Calculations on the TaW3(010) surface (space group Immm) (6.7 Å thin film) with rMS-RPBEl yield a work function of 4.69 eV.
Calculations on the Ga3NPAs(100) surface (space group Imm2) (5.5 Å thin film) with PBEsol yield a work function of 4.81 eV.
With AM05, we obtain for the (100) surface of FePt2Ni (space group I-4m2) (7.4 Å film) a work function of 4.78 eV.
With LDA, we obtain for the (010) surface of PdGa3Sn (space group P21/m) (3.9 Å film) a work function of 4.37 eV.
With HSE06, we obtain for the Sc3In2Te6(010) surface (space group C2/m) (12.3 Å thin film) a work function of 5.23 eV.
With r2SCAN, we obtain for the SrCd2(110) surface (space group Imma) (6.4 Å thin film) a work function of 2.95 eV.
With HSE06, we obtain for the ScTi2PtN(100) surface (space group I4/mcm) (5.7 Å thin film) a work function of 2.95 eV.
With PBEsol, we obtain for Br replacing S in a sheet of TaSSe (substituted fraction x = 1/12) (remark: doubtful) a work function of 5.58 eV.
With HISS, we obtain for the Ti3FeRh2(110) surface (space group P4/mmm) (4.1 Å thin film) a work function of 4.26 eV.
With HISS, we obtain for the (10-10) surface of Cu2Si (space group P-62m) (9.9 Å film) a work function of 4.71 eV.
With GAM, we obtain for the Pb6Se5Te(010) surface (space group C2/m) (6.5 Å thin film) a work function of 4.18 eV.
With HSE12s, we obtain for the NbPt6Ni2(100) surface (space group C2/m) (22.0 Å thin film) a work function of 5.06 eV.
With r2SCAN, we obtain for the Au2GaSb(110) surface (space group I-42d) (8.0 Å thin film) (remark: doubtful: the cells may differ in a second way, such as a distortion that only some of them made, so their differences needn't come from the stated change) a work function of 4.77 eV.
Calculations on the Mg3Pd2In(110) surface (space group P4/mmm) (6.6 Å thin film) with PBEsol yield a work function of 4.02 eV.
Calculations on the (110) surface of CoCrP2 (space group Pmc21) (8.2 Å film) with v2-sregTM yield a work function of 5.23 eV.
Calculations on the (001) surface of MnAu2Sn6 (space group Immm) (21.4 Å film) with optB88-vdW yield a work function of 4.46 eV.
Calculations on the Sc4Ni2ZnGa(10-10) surface (space group R-3m) (6.6 Å thin film) with HSEsol yield a work function of 3.35 eV.
Calculations on the Ca8PN4(001) surface (space group F-43m) (5.2 Å thin film) with r2SCAN (remark: doubtful) yield a work function of 2.30 eV.
Calculations on the YAu3Ga2(100) surface (space group C2/m) (7.6 Å thin film) with r2SCAN yield a work function of 4.46 eV.
With vdW-DF-C09, we obtain for the Zr4Sb2AsP(11-20) surface (space group P-3m1) (9.6 Å thin film) a work function of 3.81 eV.
With HSE06, we obtain for a (110)-oriented film of Sr2Ir (thickness ≈ 8 Å, Pt substituted for the outermost Ir) a work function of 2.70 eV.
Calculations on Al substituting for Mo in a sheet of MoTe2 (11.1% Al) with LDA yield a work function of 4.99 eV.
With PBEsol+SOC, we obtain for the B2 ZrCo(110) surface (6.7 Å thin film) (remark: not the ground state) a work function of 3.94 eV.
With HSE06, we obtain for the HfCoAl2(001) surface (space group Cmcm) (9.9 Å thin film) a work function of 3.86 eV.
With PBEsol, we obtain for the Ta2W2Mo(10-11) surface (space group R-3m) (11.3 Å thin film) a work function of 3.96 eV.
Calculations on the Co2ZrGe2(100) surface (space group I4/mmm) (7.5 Å thin film) with r²SCAN+rVV10 yield a work function of 4.56 eV.
Calculations on the Ti4Mo(010) surface (space group P2_1/m) (8.7 Å thin film) with r²SCAN+SOC yield a work function of 4.21 eV.
Calculations on the PtCu(110) surface (space group Pmc2_1) (7.9 Å thin film) with HSE06 yield a work function of 4.94 eV.
Calculations on the Ba2MgAl2As4(010) surface (space group C2/m) (6.1 Å thin film) with SCAN+rVV10 (remark: doubtful: the cell's symmetry or starting geometry may have kept it from a lower structure) yield a work function of 3.37 eV.
Calculations on the (100) surface of WPd2 (space group Immm) (4.1 Å film) with r²SCAN+SOC yield a work function of 4.77 eV.
With r2SCAN, we obtain for the Sc3CuAl2(101) surface (space group P4/mmm) (6.1 Å thin film) a work function of 3.85 eV.
With v2-sregTM, we obtain for the LuNiAl2(001) surface (space group Cmcm) (13.5 Å thin film) a work function of 4.10 eV.